First-principles data

r²SCAN+rVV10 run on monoclinic ZrO2 (P21/c), in-plane cell vectors of the polar phase's (001) plane scaled by -3% biaxial strain, own orientation of lowest energy finished: Born effective charge Z* of Zr (average) = 5.32 e, Born effective charge Z* of O (average) = -2.66 e
r²SCAN+rVV10 run on Zr-doped o-HfO2 (Pca2₁) at 50% of the cation sites, with the dopants layered in successive adjacent cation planes perpendicular to b, no external stress, supercell composition Hf16Zr16O64 finished: Born effective charge Z* of Zr (average) = 5.31 e, Born effective charge Z* of Hf (average) = 5.27 e, Born effective charge Z* of O (average) = -2.65 e
r²SCAN+rVV10 run on monoclinic (P21/c) HfO2 with Zr on 25% of the cation sites, with the dopants filling adjacent cation planes in turn, normal to the polar phase's b axis, stress-free, Hf24Zr8O64 cell finished: Born effective charge Z* of Zr (average) = 5.21 e, Born effective charge Z* of Hf (average) = 5.17 e, Born effective charge Z* of O (average) = -2.59 e